## MgZn<sub>3</sub>STe<sub>3</sub> in Amm2, No. 38, selenium-on-sulfur substitution, 1 in 4
DFT (r2SCAN) results
cell parameter a: 4.270 Å
b-axis lattice constant: 8.556 Å
unit-cell edge length c: 12.10 Å
⟨d⟩ from the doped site to its 4 NNs: 2.566 Å
ΔV/V (per-atom volumes): 0.818 %

## ZrIr in P2<sub>1</sub>/m, No. 11, neutral iridium vacancy (11-fold site), 32-atom cell
HISS results
average DOS within approximately ±0.4 eV of the Fermi level: 0.298 states/eV per atom

## Mg2MnCl6, neutral Mn-on-Mg antisite in a sheet, 27-atom cell
r2SCAN+rVV10 results
ionization potential: 6.91 eV

## Y<sub>2</sub>IrRh in Fm-3m, No. 225, gold-on-iridium substitution, 1 in 8
DFT (r2SCAN) results
average DOS within approximately ±0.4 eV of the Fermi level: 0.411 states/eV per atom

## MgRh<sub>2</sub>NiC in P4/mmm, No. 123, silver-on-rhodium substitution, 1 in 12
DFT (r2SCAN) results
average DOS within approximately ±0.4 eV of the Fermi level: 0.390 states/eV per atom

## ordered W<sub>0.5</sub>Mo<sub>0.5</sub> in Cmme, No. 67
DFT-PBEsol results
average DOS within approximately ±0.2 eV of the Fermi level: 0.546 states/eV per atom
average v<sub>F</sub>: 7.132 10⁵ m/s

## Ir<sub>4</sub>Cu<sub>3</sub>O<sub>12</sub> in Im-3, No. 204, manganese-on-iridium substitution, 1 in 8
DFT (r2SCAN) results
average DOS within approximately ±0.4 eV of the Fermi level: 0.529 states/eV per atom
electron spin polarization in an energy window around E<sub>F</sub>: 21.40 %
maximum local spin moment: 2.708 Bohr magnetons

## (100) BaCuSi surface in P4/nmm, No. 129, 8.3 Å film
DFT-PBEsol results
remark: doubtful
average DOS within approximately ±0.2 eV of the Fermi level: 0.413 states/eV per atom

## (10-10) Hf<sub>6</sub>GaSb<sub>2</sub> surface in P-62m, No. 189, 19.4 Å film
optB86b-vdW results
remark: doubtful: it includes the strain energy of another functional's geometry
surface energy per unit area: 1.86 J/m2

## MgLa<sub>2</sub>MnO<sub>6</sub> in R-3, No. 148, calcium-on-magnesium substitution, 1 in 4
r2SCAN+rVV10 results
net spin magnetic moment per cell: 12 Bohr magnetons
maximum local spin moment: 2.583 Bohr magnetons

## (111) Fe<sub>3</sub>Sn surface in Pm-3m, No. 221, 6.5 Å film
TM results
net spin moment: 1.74 μ_B/atom

## BaSn<sub>2</sub>Te<sub>3</sub> in Pmc2<sub>1</sub>, No. 26
r2SCAN+SOC results
remark: doubtful: it includes the strain energy of another functional's geometry
E<sub>f</sub>: -0.82 eV per atom

## M-type LuTaO4 in C2/c, Fe substituting for Ta, 1 in 4
DFT (r2SCAN) results
substitutional energy: 7.92 eV

## tetragonal CsAuBr3 perovskite in #139, (100) surface plane, 7.6 Å thick
PET-OMat-S (machine-learned potential) results
surface energy per unit area: 0.06 J/m2

## Li<sub>3</sub>AgLu<sub>4</sub>Te<sub>8</sub> in P-3m1, No. 164
PET-MAD-S 1.6 (machine-learned potential) results
θ<sub>D</sub> from elastic constants: 201.6 K

## W<sub>2</sub>TiMoSe<sub>8</sub> in Pmm2, No. 25, neutral tungsten self-interstitial, 24-atom cell
MS-PBEl results
remark: doubtful: the cells may differ in a second way, such as a distortion that only some of them made, so their differences needn't come from the stated change
average DOS within approximately ±0.4 eV of the Fermi level: 0.365 states/eV per atom